Calculated properties

r2SCAN predicts that La₄Zn₃Si (P4/mmm, no. 123) has a magnetic moment of 0.0 Bohr magnetons per atom.
r2SCAN predicts that MgGaGe (R3̄m, no. 166) has an average Bader volume of Mg of 7.5 Å³, an average Bader volume of Ga of 22.7 Å³ and an average Bader volume of Ge of 32.6 Å³.
r²SCAN+rVV10 predicts that NiAuBi3 (P21/m) has an interband part of Im ε(ω) at a photon energy of 3 eV of 17 and an interband part of Im ε(ω) at a photon energy of 5 eV of 6.7.
r2SCAN predicts that HfTi3C2Sb2 (P3m1) has an average Bader volume of Hf of 13.2 Å³, an average Bader volume of Ti of 9.8 Å³, an average Bader volume of C of 14.4 Å³ and an average Bader volume of Sb of 26.5 Å³.
r²SCAN+rVV10 predicts that La2AgInSe5 (Cmc21) has a valence-band separation E_v1 − E_v2 of 0.01 eV.
HSE06 predicts that CdZnMnTe₃ (Imm2, no. 44) has a computed minimum direct band gap of 2.29 eV and a computed fundamental gap including spin–orbit effects of 2.09 eV.
r²SCAN+rVV10 gives GeS (P4/m) a formation energy per atom of -0.2 eV per atom. Experimentally, GeS (orthorhombic, Pnma) has a formation enthalpy of -69 kJ/mol.
r2SCAN predicts that Ca₂Ir₂Zn₃Ga (Cm, no. 8) has an average Bader volume of Ca of 13.9 Å³, an average Bader volume of Ir of 26.3 Å³, an average Bader volume of Zn of 17.8 Å³ and an average Bader volume of Ga of 18.1 Å³.
r2SCAN predicts that CrFe₄Rh₅ (P4/mmm, no. 123) has an average QTAIM charge of Cr of 0.92 e, an average QTAIM charge of Fe of 0.68 e and an average QTAIM charge of Rh of -0.73 e.
r²SCAN + SOC predicts that Rb₂LiSbBr₆ (Fm3̄m, no. 225) has a valence-band spin splitting of 0.00 meV, a k-linear spin-splitting coefficient of the valence band of 0.00 eV Å, an energy separation of the spin-split conduction bands of 0.00 meV and a spin-splitting parameter α of the conduction band of 0.00 eV Å.
r²SCAN+U+rVV10 predicts that CoBrF (C2/m, no. 12) has a volume per atom of 18 Å^3/atom.
r2SCAN gives RaCuP2O7 (P-1) an absolute value of the spin moment μ_S at the Cu site (SOC included) of 0.71 Bohr magnetons.
r2SCAN gives ScRh₃P₂ (C2/m, no. 12) a shortest Rh–P distance of 2.22 Å, a shortest Sc–P distance of 2.84 Å and a shortest Sc–Rh distance of 2.88 Å.
r²SCAN+rVV10 predicts that SrCaCdAsP (Cmc2₁, no. 36) has an electron effective mass of 0.38 mₑ.
r²SCAN+rVV10 predicts that C₁₃H₁₄Cl₂CoN₂ (Imm2, no. 44) has an average Bader volume of N of 12.3 Å³, an average Bader volume of H of 5.6 Å³, an average Bader volume of Co of 12.1 Å³, an average Bader volume of C of 10.1 Å³ and an average Bader volume of Cl of 32.2 Å³.
r2SCAN predicts that NbPd₁₂Cu₆ (R3̄, no. 148) has an average Bader volume of Nb of 12.2 Å³, an average Bader volume of Pd of 15.5 Å³ and an average Bader volume of Cu of 11.5 Å³.
r²SCAN+rVV10 predicts that C₄H₁₀Co₂Cs₂O₁₂P₄ (P2₁/c, no. 14) has a largest sphere-integrated spin magnetic moment of 2.46 Bohr magnetons, an average spin splitting in the highest 1 eV of occupied states of 0.004 eV, an avg. spin splitting (CBM to CBM + 1 eV) of 0.005 eV and a stabilization energy of the best altermagnetic state over the best competing magnetic state of 0.0 meV per magnetic atom.
r²SCAN+rVV10 predicts that C12H24N3O12Sm (R3) has an electron effective mass in the ab plane of 15 mₑ and a m_e*[001] of 5.7 mₑ.
r2SCAN gives Sc4Mg3Co (P4/mmm) a magnetic moment on the cobalt atom of 1.43 Bohr magnetons.
r²SCAN + SOC gives Bi₂ZnF₈ (C2/m, no. 12) a valence-band spin splitting of 0.00 meV, a k-linear spin-splitting coefficient of the valence band of 0.00 eV Å, an energy separation of the spin-split conduction bands of 0.00 meV and a spin-splitting parameter α of the conduction band of 0.00 eV Å.
r2SCAN predicts that Nb₂Mn₃Fe (P6₃/mmc, no. 194) has a formation energy per atom of 0.0 eV per atom.
r2SCAN predicts that Sc₃ZrZn₈ (P3m1, no. 156) (remark: metallic, and in good metals electrons carry most of the heat) has a bulk modulus divided by modulus of rigidity of 1.54, a P-wave velocity V_P of 5.34 km/s, a shear wave velocity of 3.15 km/s, an average speed of sound of 3.49 km/s, a Debye temperature of 408 K and a κ_L,min of 1.0 W/mK.
r²SCAN+rVV10 predicts that (NH₃OH)₂SiF₆·2H₂O (C2/c, no. 15) has an EFG tensor eigenvalue V_zz for N of 8.97 ×10²¹ V/m², a quadrupole asymmetry parameter for nitrogen of 0.16, an absolute value of eQV_zz/h at the nitrogen nucleus of 4.43 MHz, a highest nuclear quadrupole resonance frequency of nitrogen of 3.50 MHz, an EFG tensor eigenvalue V_zz for Si of -0.64 ×10²¹ V/m² and a quadrupole asymmetry parameter for silicon of 0.00.
r²SCAN+U gives CoPtSbO₆ (P4₂nm, no. 102) a stiffness matrix element C11 of 279 GPa, a stiffness matrix element C12 of 210 GPa, a stiffness matrix element C13 of 157 GPa, a stiffness matrix element C33 of 490 GPa, a stiffness matrix element C44 of 109 GPa and a stiffness matrix element C66 of 204 GPa.